{"compound": "reactant complex of the gas-phase silylation Cu(iPr-amd) + Si2H6 → Cu(SiH3) + SiH3N(C(CH3)(NCH(CH3)2))(CH(CH3)2)", "system": "singlet; iPr-amd: N,N'-diisopropylacetamidinate", "method": "PW6B95-D3(BJ)//ωB97X-D3(BJ)", "remark": "not checked against measurements", "enthalpy at 298 K relative to the separated reactants [kJ/mol]": -100.7}
{"compound": "post-abstraction complex for IrCl3 + SiH3 → IrCl2 + SiH3Cl (gas phase)", "system": "quartet", "method": "ωB97M-V//ωB97X-D3(BJ)", "remark": "not checked against measurements; strong spin-orbit coupling is left out", "enthalpy at 298 K relative to the separated reactants [kJ/mol]": -250.0}
{"compound": "pre-reaction adduct of MoF6 with the NHSiH2NHSiH2 ring en route to Mo(NHSiH2NHSiH2F)F5 in the gas phase", "system": "singlet; second reactant: a molecular model of a silazane ring of two Si; surface modeled: silicon nitride", "method": "r²SCAN-D4//ωB97X-D3(BJ)", "remark": "not checked against measurements; a structure keeps a stray imaginary mode", "enthalpy at 298 K relative to the separated reactants [kJ/mol]": -32.8}
{"compound": "product complex for the gas-phase ligand-exchange reaction MoI4 + Al(CH3)3 → Mo(CH3)I3 + Al(CH3)2I", "system": "triplet", "method": "PW6B95-D3(BJ)//ωB97X-D3(BJ)", "remark": "not checked against measurements", "enthalpy at 298 K relative to the separated reactants [kJ/mol]": -100.8}